According to DD-RSH-CAM, substitutional chlorine on the sulfur site (Cl_S) in galena (PbS) [No. 225] has a shortest Cl–Pb separation, defect charge +1 of 3.12 angstrom and a Cl displacement from the ideal lattice site, charge state +1 of 0.00 angstrom.